[HSE06 ΔSCF on r2SCAN+rVV10 geometries] pristine GaAs (110) facet, surface As atom (bonded to 3 Ga, and to Hf of the adsorbate; 0.1 Å below the adsorbate-free surface's top heavy atom) beside intact adsorbed Hf(NMe2)4, adsorption density 0.74 nm⁻² (remark: its lab check passed, but had no case like this): As 3d5/2 binding energy shift relative to the substrate peak = -0.35 eV
[PBEsol ΔSCF on r2SCAN+rVV10 geometries] fluorinated monoclinic HfO2(-111), with 18.3 F per nm², As atom (bonded to 3 H, and to Hf of the surface) of intact adsorbed AsH3, coverage 0.76 per nm² (remark: not checked against measurements; the surface is metastable, as it has a lower form; a bond of the surface opens): arsenic 3d5/2 core-electron binding energy shift (ΔCEBE) from As bonded to 3 H in gaseous AsH₃ = 0.17 eV
[r2SCAN ΔSCF on r2SCAN+rVV10 geometries] clean p(2×2)-reconstructed Si₀.₅Ge₀.₅(100) surface with asymmetric dimers, As atom (bonded to 3 H, and to Si of the surface) of intact adsorbed AsH3, adsorption density 0.82 nm⁻² (remark: not checked against measurements; one random arrangement of the alloy; at best metastable, as a reacted form is lower): arsenic 3d5/2 core-electron binding energy shift (ΔCEBE) from As bonded to 3 H in gaseous AsH₃ = -0.46 eV, As 3d5/2 initial-state shift vs. As bound to 3 H in AsH₃(g) = 2.43 eV, screening contribution to the As 3d5/2 binding energy shift with respect to As bound to 3 H atoms in gaseous AsH₃ = -2.89 eV